Q: What does r2SCAN+rVV10 give for La4Os2Si2SbO2Br in No. 129?
A: The magnetization M is 0.0 Bohr magnetons per atom.

Q: What does r2SCAN+U+rVV10 give for Cu5O4(O2) in No. 2?
A: The magnetization M is 0.0 Bohr magnetons per atom.

Task: estimate the r²SCAN result for EuUS2 in R-3m (remark: the magnetic order is undecided).
Answer: magnetization M 2.5 Bohr magnetons per atom

Q: What does r²SCAN give for Hg3ZnTeS3 in No. 160?
A: The magnetization M is 0.0 Bohr magnetons per atom.

Q: What does r²SCAN give for MgTe in P42/mnm?
A: The magnetization M is 0.0 Bohr magnetons per atom.

Q: What does r2SCAN+rVV10 give for Rb2GeS3 in No. 12?
A: The magnetization M is 0.0 Bohr magnetons per atom.

Task: estimate the r²SCAN result for BaEuWO5 in No. 62 (remark: the magnetic order is undecided).
Answer: magnetization M 0.9 Bohr magnetons per atom

Q: What does r²SCAN give for Cu2PdGeO4 in No. 12?
A: The magnetization M is 0.0 Bohr magnetons per atom.

Task: estimate the r2SCAN+rVV10 result for (H3O)Cd(HCl)Cl2F in No. 12.
Answer: magnetization M 0.0 Bohr magnetons per atom

Q: What does r²SCAN give for PbBiCrO4 in No. 84?
A: The magnetization M is 0.0 Bohr magnetons per atom.

Q: What does r²SCAN give for GeO2 (germanium oxide) in No. 148?
A: The magnetization M is 0.0 Bohr magnetons per atom.

Task: estimate the r²SCAN result for TaReO6 in No. 67.
Answer: magnetization M 0.0 Bohr magnetons per atom

Q: What does HSE06+D3 give for Rb2LiAlAs2 in No. 59?
A: The magnetization M is 0.0 Bohr magnetons per atom.

Q: What does r²SCAN give for LaY2B6 in R-3m?
A: The magnetization M is 0.0 Bohr magnetons per atom.

Q: What does r2SCAN+U give for LiY7Ni7CrF40 in No. 1 (remark: the magnetic order is undecided)?
A: The magnetization M is 0.0 Bohr magnetons per atom.

Task: estimate the r²SCAN result for TaW2MoTcO15 in No. 2.
Answer: magnetization M 0.0 Bohr magnetons per atom

Task: estimate the r2SCAN+rVV10 result for KPaAs2 in No. 166.
Answer: magnetization M 0.0 Bohr magnetons per atom

Task: estimate the r²SCAN result for YAlHf2O7 in No. 63.
Answer: magnetization M 0.0 Bohr magnetons per atom

Task: estimate the r²SCAN result for KSr3Ir2Ta2O12 in No. 86.
Answer: magnetization M 0.1 Bohr magnetons per atom

Task: estimate the r2SCAN+rVV10 result for Si4SeS7 in No. 66.
Answer: magnetization M 0.0 Bohr magnetons per atom

Task: estimate the revTPSS result for AgHg3 in No. 63.
Answer: magnetization M 0.0 Bohr magnetons per atom

Task: estimate the r²SCAN result for ZnGa2GeN4 in I-42m.
Answer: magnetization M 0.0 Bohr magnetons per atom

Task: estimate the r²SCAN result for La2Te2O7 in No. 227.
Answer: magnetization M 0.0 Bohr magnetons per atom

Q: What does r²SCAN give for LiMgB13C in No. 46?
A: The magnetization M is 0.0 Bohr magnetons per atom.